* Ni4AlGe (Pmc2_1, orthorhombic): DFT (r2SCAN) second-order elastic constant C11 276 GPa, second-order elastic constant C12 171 GPa, second-order elastic constant C13 134 GPa, second-order elastic constant C22 316 GPa, second-order elastic constant C23 107 GPa, second-order elastic constant C33 315 GPa
* BaMgGa3 (I-4m2): DFT (r2SCAN) optical absorption per unit volume of a small spherical particle in water between 400 and 700 nm 13 μm²/μm³, optical absorption per unit volume of a small spherical particle in water between 700 and 1350 nm 5.5 μm²/μm³
* NaHSO4·H2O (Cc): DFT (r2SCAN) r2SCAN E_g w/o SOC 6.25 eV
* C16H14Br2S2 (P1, triclinic): r²SCAN+rVV10 energy above the convex hull 154 meV per atom, cohesive energy 4.85 eV/atom, theoretical density 1.90 g/cm3